First-principles data

Q: What does ωB97M-V//r2SCAN+rVV10 give for AlMe3 adsorbed on α-cristobalite SiO2(101) with 4.9 NH2 per nm² (coverage 0.61 per nm², intact) (remark: not checked against measurements; counts from the monomer, though the vapour can be largely dimers; the surface is metastable, as it has a lower form)?
A: The electronic adsorption energy ΔE_ads, exothermic negative is -1.49 eV.